r2SCAN+U gives α-Cu3V2O8 [P-1] a ΔEf of -1.64 eV/atom.

DFT-r2SCAN gives SiP [#194] a shear modulus of 25 GPa and an elastic modulus of 59 GPa.

DFT-PBEsol predicts that CaY2O [R-3m] has a calculated VBM–CBM gap of 0.00 eV.

DFT-r2SCAN predicts that the (0001) surface of ytterbium iron oxide (Yb2Fe3O7) [#194] has a specific surface energy of 0.80 J m-2.

DFT-r2SCAN gives ordered Sc0.25Al0.75N [#38] a V/N of 11.4 A^3/atom.

DFT-r2SCAN gives yttrium iridium silicide (Y2Ir2Si) [#71] a V/N of 19.7 A^3/atom.

PBEsol+DMFT at 600 K with a fixed double counting gives vanadium nickel germanide (VNiGe) [#62] a share of the density of states projected onto magnetic ions at the poorer gap edge in dynamical mean-field theory (0 if there is no gap or a wide band sets it) of 0.00 %.

DFT-r2SCAN gives intermetallic NbZn2Ga [#123] a calculated VBM–CBM gap of 0.00 eV.